Simulation summary

## gaseous HfHF3⁻, doublet, anion of: trifluorohydridohafnium
ωB97X-D3(BJ) results
largest angle subtended at Hf by F and H: 130 deg